Calculated properties

monoclinic HfZr4SSe9 (Cm) | HSE06+D3(BJ) (remark: doubtful: it includes the strain energy of another functional's geometry) | energy of mixing from Hf5SSe9 and Zr5SSe9 in the Cm structure -0.774 meV/atom